Simulation summary

F-terminated α-quartz SiO<sub>2</sub>(0001) (9.7 F/nm²), etch step (*O)SiF3 + HF(g) + H2O(g) → *OH + H2O(g) + SiF4(g) (HF breaking the last Si-O back bond, with H2O as the proton's relay; once the site has reacted with 1 HF), 1.44 nm² cell
functional: HSE06-D3(BJ)//r²SCAN+rVV10 with a ωB97M-V cluster correction
remark: r2SCAN+rVV10 missed its lab check on barriers; a higher saddle may lie on the way; the saddle covers only a later part of the step; the saddle covers only part of the step
reverse barrier (from the adsorbed products): 1.39 eV

regular O atom near the a-Al<sub>2</sub>O<sub>3</sub>/a-InGa<sub>3</sub>Zn<sub>2</sub>O<sub>8</sub> interface, 1.6 Å into the amorphous InGa3Zn2O8 from interface 2, total charge +1, reaction: O-H → H on another O, sought towards the channel's middle
functional: r2SCAN
remark: one path at one site in one model; the products have a lower arrangement; not checked against measurements
reverse barrier: 0.03 eV
reaction energy (final less initial state): 0.55 eV

Ga dangling bond (back-bonds to two As and one O) near Al<sub>2</sub>O<sub>3</sub> on In<sub>0.5</sub>Ga<sub>0.5</sub>As(001) with a cation-terminated surface, 0.5 Å into the In0.5Ga0.5As from interface 2, the lower cation-terminated (001) face of In0.5Ga0.5As against Al2O3, total charge 0, reaction: Ga-H + H2O → Ga-OH + H2
functional: HSE06
remark: one path at one site in one model; an end point may not be fully relaxed; more than one step, with one saddle converged; the path dips below its end; the products have a lower arrangement; not checked against measurements
reverse barrier: 0.39 eV

V_O near the a-HfO<sub>2</sub>/a-In<sub>3</sub>GaZn<sub>2</sub>O<sub>8</sub> interface, 1.2 Å into the amorphous HfO2 from interface 2, total charge +1, reaction: H in the O vacancy → the vacancy + H on a nearby anion
functional: r2SCAN
remark: one path at one site in one model; the products have a lower arrangement; not checked against measurements
reverse barrier: 0.31 eV
reaction energy (final less initial state): 1.38 eV

regular O atom near the a-HfO<sub>2</sub>/a-InGaZn<sub>4</sub>O<sub>7</sub> interface, 5.4 Å into the amorphous HfO2 from interface 1, total charge +1, reaction: O-H → H on another O, sought towards the channel's middle
functional: HSE06
remark: one path at one site in one model; not checked against measurements
reverse barrier: 0.74 eV

otherwise H-passivated Si(001)-2×1 surface, reaction BH2* + H* → BH* + H2(g) (elimination from an adsorbed fragment; the group's H leaves with the other site's H) at neighbouring atoms of two dimers in one row (Ge-BH2 and Ge-H), 2.36 nm² cell
functional: rev-vdW-DF2//r²SCAN+rVV10
remark: not checked against measurements; a lower path may exist; other bonds change too; the path's product lies well above the lowest; the surface rearranged as it relaxed
reverse barrier (from the adsorbed products): 0.93 eV

H-precovered 4H-SiC(000-1) surface with bilayer steps, bare only where the reaction needs open sites, reaction Br* + H* → HBr(g) (recombinative desorption) at an atom of a step's edge and the lower terrace's nearest (Si-Br and C-H), 2.62 nm² cell
functional: r²SCAN+rVV10
remark: this method missed its lab check on barriers; a spin crossing wasn't calculated; other bonds change too
reverse barrier (from the adsorbed products): 0.34 eV
overall barrier (largest rise from any state to a later one, desorption included): 4.56 eV

Si(110) (rest of the surface covered with H), reaction SiH2CH3* + H* → SiH2* + CH4(g) (elimination from an adsorbed fragment; the group's CH3 leaves with the other site's H) at two bonded surface atoms (Si-SiH2CH3 and Si-H), 1.25 nm² cell
functional: rev-vdW-DF2//r²SCAN+rVV10
remark: not checked against measurements; the path's product lies well above the lowest
reverse barrier (from the adsorbed products): 0.76 eV

a Si dangling bond (backed by two C and one N) near the interface of nitrided SiO2 on 4H-SiC(11-20), 0.6 Å into the 4H-SiC from interface 1, total charge +1, reaction: among the atoms of Si-H, a step that forms C-H
functional: HISS
remark: one path at one site in one model; a more direct path may be much lower; the end differs between HSE06 and r2SCAN; the same calculation in HSE06 missed its lab check
reverse barrier: 0.22 eV

Si dangling bond back-bonded to two N and one O near the Si<sub>2</sub>N<sub>2</sub>O/Si(001) interface, 3.5 Å into the amorphous Si2N2O from interface 1, total charge +1, reaction: among the atoms of Si-H + H on an anion, a step that breaks O-H and forms H-H
functional: HISS
remark: one path at one site in one model; a more direct path may be much lower; the H2 is bound to the site; the end is hardly a minimum; not checked against measurements
reverse barrier: 0.01 eV

regular O atom near the interface of amorphous Al2O3 on β-Ga2O3(-201), 5.4 Å into the amorphous Al2O3 from interface 2, total charge +1, reaction: O-H → H on another O, sought towards the channel's middle
functional: HSE06
remark: one path at one site in one model; the products have a lower arrangement; not checked against measurements
reverse barrier: 0.15 eV

W(110) at a terrace loading of 3.5 Cl/nm², etch step *WOCl2 + *Cl → WOCl3(g) (the W is an adatom, and takes Cl from the terrace), 1.13 nm² cell
functional: r²SCAN+rVV10
remark: not checked against measurements; a higher saddle may lie on the way; the product is barely a minimum
reverse barrier (from the adsorbed products): 0.00 eV